DFT results

Formula	Space group	Functional	Remark	Magnetic moment [μB/atom]
TaPd6Cd	P4/mmm	r²SCAN	-	0.0
Li3TlCl6	C2/m	r²SCAN	-	0.0
Ag2CdSiS4	Pc	r2SCAN+rVV10	-	0.0
CaPbO3	Pnma	r2SCAN+rVV10	-	0.0
rock-salt YAs	Fm-3m	r²SCAN	-	0.0
tetragonal USi2	-	r²SCAN	the magnetic order is undecided	0.0
Zr2MoO6	P-1	r2SCAN+U	the magnetic order is undecided	0.2
Zr10Al3Sb3	Fmm2	r²SCAN	-	0.0
La2CuSi2	C2/m	r²SCAN	the magnetic order is undecided	0.1
Ag5InSn	P2_1/m	r²SCAN	-	0.0
Tb3Fe2Ni7	R-3m	r²SCAN	4f moments left out	0.0
CaSm16Zn7Sb32	I-42m	r2SCAN+rVV10	4f moments left out	0.0
Sr16Ni15FeO48	Cm	r2SCANh	the magnetic order is undecided	0.0
Zr5Zn39	C2/m	r²SCAN	-	0.0
Cr2AlC MAX phase	P6_3/mmc	GGA-PBEsol	-	0.0
Pu2PCl2	R-3m	r2SCAN+rVV10	-	0.0
Ba24Hf5ReO36	P-3	r2SCANh	the magnetic order is undecided	0.0
La24Ti11GeO60	Pm	r²SCAN	-	0.0
Y16InSi31	Fmm2	r²SCAN	-	0.0
La2GaN3	C2/c	r2SCAN+rVV10	-	0.0
In4SbSe3	I4/mmm	r2SCAN+rVV10	-	0.0
OsPt15Si8	F-43m	r²SCAN	-	0.0
Ga24TiGe5O48	P2/m	r2SCANh	-	0.0
corundum-type Ti2O3	R-3c	r²SCAN	-	0.0